Simulation summary

Formula  Symmetry  Case  Method  Remark  Lanthanum-139 principal hyperfine constant closest to zero [MHz]  Principal ¹³⁹La hyperfine coupling of second-largest magnitude [MHz]  Largest-magnitude principal value of the ¹³⁹La hyperfine tensor [MHz]
HfO2  Pca21, #29  substitutional La impurity at the Hf site, charge 0, spin 1/2, about C1 symmetry, nucleus: La with 8 O at 2.29 to 2.97 Å, part of the defect, 2.32 Å from the atom with the most spin  HSE06  a lower, rearranged state exists; the electron may be partly the host's own; the isotropic part lacks core polarization  69.6  70.3  221